Calculated properties

Task: estimate the r²SCAN result for cubic Cl6Fr2Ta (#225).
Answer: lattice constant a 10.55 Å

Q: What does r²SCAN give for a C-on-S substitution (site 4 of 5) in 15R-SZn (doped with 5% carbon)?
A: The lattice constant a is 3.769 Å, the lattice constant c is 46.72 Å, the mean distance from the doped site to its 4 nearest neighbours is 2.029 Å and the change in volume per atom is -2.142 %.

Q: What does HSE give for a Zr-on-Sc substitution in rhombohedral AlLu2O6Sc (#146) (substituted fraction x = 1/4)?
A: The lattice constant a is 5.331 Å, the lattice constant c is 15.53 Å, the mean distance from the doped site to its 6 nearest neighbours is 2.157 Å and the change in volume per atom is 0.108 %.

Task: estimate the GGA-PBEsol result for tetragonal Mn2NiPd (#123).
Answer: lattice constant a 2.835 Å, density 8.649 g/cm³, mean distance to the nearest neighbour 2.592 Å, mean distance from Pd to its 12 nearest neighbours 2.673 Å and mean distance from Ni to its 12 nearest neighbours 2.673 Å

Task: estimate the HSE result for a Sb-on-Al substitution (site 2 of 2) in monoclinic Al4O7Sr (#15) (substituted fraction x = 1/16).
Answer: lattice constant a 13.26 Å, lattice constant b 9.082 Å, lattice constant c 5.525 Å, mean distance from the doped site to its 4 nearest neighbours 2.045 Å and change in volume per atom 1.516 %

Task: estimate the HSE result for Sn substituting for P (4-fold site) in MgP4 (P21/c) (1 in 32).
Answer: lattice constant a 5.213 Å, lattice constant b 5.117 Å, lattice constant c 7.582 Å, mean distance from the doped site to its 2 nearest neighbours 2.514 Å and change in volume per atom 2.028 %

Q: What does r2SCAN+D3(BJ) give for trigonal Al3Ga5S4Se4 (#156)?
A: The lattice constant a is 3.661 Å and the lattice constant c is 31.83 Å.

Task: estimate the r²SCAN result for Ru substituting for Pt in L12 Fe3Pt (Pm-3m) (1 in 8).
Answer: lattice constant a 3.745 Å, mean distance from the doped site to its 12 nearest neighbours 2.645 Å and change in volume per atom 0.086 %

Task: estimate the r²SCAN result for orthorhombic Ca2CoCuN2 (#47).
Answer: lattice constant a 3.539 Å, lattice constant b 3.693 Å and lattice constant c 6.899 Å

Task: estimate the r²SCAN result for hexagonal TeZn (#181).
Answer: lattice constant a 4.297 Å and lattice constant c 9.724 Å

Task: estimate the GGA-PBEsol result for a Li-on-Cu substitution (6-fold site) in rhombohedral CuFeSb (#166) (substituted fraction x = 1/8).
Answer: lattice constant a 4.060 Å, lattice constant c 19.68 Å, mean distance from the doped site to its 6 nearest neighbours 2.473 Å and change in volume per atom 0.285 %

Task: estimate the HSE result for Pt substituting for W in BaWO4 (C2/c) (1 in 4).
Answer: lattice constant a 5.654 Å, lattice constant c 12.77 Å, mean distance from the doped site to its 4 nearest neighbours 1.815 Å and change in volume per atom 0.279 %